* KLaZr2O6 [Pmm2]: DFT (PBE) (remark: doubtful) directionally averaged hole effective mass (harmonic mean) 2.105 m₀
* In4SeS3 [Pm]: DFT-LDA directionally averaged hole effective mass (harmonic mean) 0.271 m₀
* 12R-plumbous iodide: PBE0 calculated energy gap 3.51 eV; vs expt.: PbI2 (P-3m1): band gap = 2.4 eV
* TaNbV2O10 [P4], uniaxial strain ∥ [001]: +1.6%: DFT (PBEsol) elastic strain energy 0.946 meV atom⁻¹, σ (uniaxial, tension positive) 1.634 GPa
* H2Sb2HfO6 [P-3m1]: PBE+D3(BJ) density 5.103 g/cm³, mean nearest-neighbour distance 1.820 angstrom, unit-cell parameter a 5.980 angstrom, unit cell dimension c 5.464 angstrom
* CdZn4S5 [R3m], uniaxial strain ∥ [0001]: +2.25%: PET-MAD-S 1.6 (machine-learned potential) volume per atom 20.9 A^3/atom
* hexagonal diamond (carbon): PW91 calculated min. direct gap 4.998 eV; vs expt.: C (diamond, Fd-3m): smallest direct gap = 7.02 eV (single crystal, 295 K, type IIb, optical)
* AlB4N3As2 [Cm]: HSE06@PBE calculated min. direct gap 2.005 eV